Calculated properties

When Bi2TiO5 [P4mm] is calculated with optB86b-vdW, the density is 7.21 g/cm³ and the energy above competing phases is 165 meV/atom. When GaSiAsO5 [Cmcm] is calculated with r²SCAN+rVV10, the density is 3.03 g/cm³, the energy above competing phases is 235 meV/atom and the cohesive energy is 5.13 eV/atom. We ran DFT (r2SCAN) on MoNi4P [Cmcm] and found that its density is 8.84 g/cm³, its energy above competing phases is 60 meV/atom, its cohesive energy is 4.86 eV/atom and its states at Fermi level is 0.90 per eV per atom. When CHf2O2 [P21/m] is calculated with r²SCAN+rVV10, the density is 11.28 g/cm³, the energy above competing phases is 60 meV/atom, the cohesive energy is 8.06 eV/atom and the states at Fermi level is 0.04 per eV per atom. When GeIn2Se2 [P21/m] is calculated with r²SCAN+rVV10, the density is 6.01 g/cm³, the energy above competing phases is 248 meV/atom, the cohesive energy is 3.23 eV/atom and the states at Fermi level is 0.14 per eV per atom. When CdMn2O6U [P-1] is calculated with r²SCAN+U, the density is 6.74 g/cm³ and the energy above competing phases is 37 meV/atom. We ran r²SCAN+rVV10 on La2ZnNiS5 [Pnma] and found that its density is 4.96 g/cm³, its energy above competing phases is 129 meV/atom and its cohesive energy is 4.99 eV/atom. We ran DFT (r2SCAN) on CuMoN2 [P63/mmc] and found that its density is 8.03 g/cm³, its energy above competing phases is 205 meV/atom, its cohesive energy is 4.90 eV/atom and its states at Fermi level is 0.35 per eV per atom. When In2S3 [Immm] is calculated with r²SCAN+rVV10, the density is 4.75 g/cm³ and the cohesive energy is 3.59 eV/atom. In experiments on In2S3 (I41/amd), the cohesive energy is 3.45 eV per atom (heats of formation). In experiments on In2S3 (β, I41/amd), the density is 4.61 g/cm³. We ran r²SCAN+U on CdMn3O8Ti2 [C2221] and found that its density is 4.94 g/cm³ and its energy above competing phases is 13 meV/atom. We ran r²SCAN+rVV10 on TiRuS3 [P21/c] and found that its density is 4.92 g/cm³, its energy above competing phases is 79 meV/atom, its cohesive energy is 5.26 eV/atom and its states at Fermi level is 0.05 per eV per atom. We ran DFT (r2SCAN) on Cu2ZrO5 [P21/m] and found that its density is 5.57 g/cm³, its energy above competing phases is 69 meV/atom and its cohesive energy is 5.19 eV/atom. When Sc3N [R-3] is calculated with DFT (r2SCAN), the density is 3.36 g/cm³, the energy above competing phases is 74 meV/atom, the cohesive energy is 5.24 eV/atom and the states at Fermi level is 0.40 per eV per atom. We ran r²SCAN+rVV10 on BiCaNaSnTe4 [Pmmm] and found that its density is 5.95 g/cm³, its cohesive energy is 3.24 eV/atom and its states at Fermi level is 0.121 per eV per atom. We ran DFT (r2SCAN) on MoS4V4 [I4/m] and found that its density is 5.27 g/cm³, its cohesive energy is 4.96 eV/atom and its states at Fermi level is 0.378 per eV per atom. When O5Pb2Zr [P21/c] is calculated with r²SCAN+rVV10, the density is 8.44 g/cm³, the energy above competing phases is 32 meV/atom and the cohesive energy is 5.42 eV/atom. We ran r²SCAN+rVV10 on AuSiNS [Pccn] and found that its density is 6.68 g/cm³, its energy above competing phases is 96 meV/atom and its cohesive energy is 4.78 eV/atom. We ran r²SCAN+rVV10 on P2RhW3 [Pmmn] and found that its density is 13.60 g/cm³, its energy above competing phases is 49 meV/atom, its cohesive energy is 6.73 eV/atom and its states at Fermi level is 0.40 per eV per atom. When CaGaNb6 [Pmma] is calculated with DFT (r2SCAN), the density is 6.97 g/cm³, the energy above competing phases is 46 meV/atom, the cohesive energy is 5.54 eV/atom and the states at Fermi level is 1.15 per eV per atom. We ran DFT (r2SCAN) on HfS5SnSr [C2/m] and found that its density is 4.86 g/cm³, its energy above competing phases is 23 meV/atom and its cohesive energy is 4.75 eV/atom. When C3Nb3Pd4 [I4/mmm] is calculated with DFT (r2SCAN), the density is 9.45 g/cm³, the energy above competing phases is 101 meV/atom, the cohesive energy is 6.21 eV/atom and the states at Fermi level is 0.62 per eV per atom. When Nb7WMn4Ge2 [Pmm2] is calculated with DFT (r2SCAN), the density is 9.00 g/cm³, the energy above competing phases is 57 meV/atom, the cohesive energy is 5.45 eV/atom and the states at Fermi level is 0.64 per eV per atom. When BaMnSb2 [I4/mmm] is calculated with DFT (r2SCAN), the density is 5.84 g/cm³ and the cohesive energy is 3.40 eV/atom. When Tl3FeI5 [Ibam] is calculated with r²SCAN+U+rVV10, the density is 6.51 g/cm³ and the energy above competing phases is 20 meV/atom. We ran DFT (r2SCAN) on Co6BeSi12 [Cm] and found that its density is 5.08 g/cm³, its energy above competing phases is 78 meV/atom, its cohesive energy is 4.94 eV/atom and its states at Fermi level is 0.21 per eV per atom. When Mn4Co4BeAl5 [Cmmm] is calculated with DFT (r2SCAN), the density is 5.91 g/cm³, the cohesive energy is 4.13 eV/atom and the states at Fermi level is 0.341 per eV per atom. We ran r²SCAN+U on Ni2O5W [P-1] and found that its density is 7.12 g/cm³ and its energy above competing phases is 121 meV/atom. When HfFe3Co8Ga4 [R-3m] is calculated with DFT (r2SCAN), the density is 9.53 g/cm³, the energy above competing phases is 34 meV/atom, the cohesive energy is 4.62 eV/atom and the states at Fermi level is 0.41 per eV per atom. When InMoO4Zn [Imma] is calculated with r²SCAN+U, the density is 6.52 g/cm³ and the energy above competing phases is 61 meV/atom. We ran DFT (PBEsol) on GaIr2Mn [P4/mmm] and found that its density is 15.81 g/cm³, its energy above competing phases is 46 meV/atom and its states at Fermi level is 0.65 per eV per atom. We ran DFT (r2SCAN) on GdHfLiO4 [C2/m] and found that its density is 7.49 g/cm³, its energy above competing phases is 8 meV/atom and its cohesive energy is 6.77 eV/atom. We ran DFT (r2SCAN) on PtHfTeSe6 [P1] and found that its density is 6.26 g/cm³, its energy above competing phases is 18 meV/atom and its cohesive energy is 3.93 eV/atom.